Calculated properties

Ge2Bi3SbTe8 (Cm) by hybrid DFT (HSE06) (remark: doubtful: it includes the strain energy of another functional's geometry) => energy of mixing from GeSb2Te4 and GeBi2Te4 in the R3m structure 0.219 meV/atom